Calculations on Hf4AlSi [P4/mcc] with r²SCAN yield a compression modulus of 131 GPa. With GGA-PBEsol, we obtain for ordered Zr0.5Ti0.5N [R-3m] an enthalpy of formation of -1.88 eV atom⁻¹. Calculations on α-lithium aluminum oxide [R-3m] with HSE yield a calculated direct gap E_g^dir of 8.62 eV. With r²SCAN, we obtain for PrIrGe [Pnma] (remark: 4f moments left out) a net spin moment of 0.00 μ_B/atom.